Calculated properties

Calculations on Al1 Mg1 (space group R-3m) (uniaxial strain ∥ [1-100]: -3%, transverse dimensions constant) with DFT (PBEsol) yield a lowest Γ-point phonon frequency excluding acoustic modes (imaginary reported as negative) of 153.5 cm⁻¹. With PET-OMat-S (machine-learned potential), we obtain for C2 Si1 Ta1 (space group P3m1) a lowest Γ-point phonon frequency excluding acoustic modes (imaginary reported as negative) of 35.12 cm⁻¹. Calculations on ordered Ge0.75Si0.25 (space group C2/m) (ε_biax = -1% in the (001) plane) with GFN1-xTB (tight binding) yield a lowest Γ-point phonon frequency excluding acoustic modes (imaginary reported as negative) of 48.80 cm⁻¹. With Stillinger-Weber (force field), we obtain for a sheet of ordered W0.5Mo0.5S2 (in-plane εxx = εyy = -2%) a lowest Γ-point phonon frequency excluding acoustic modes (imaginary reported as negative) of 143.0 cm⁻¹.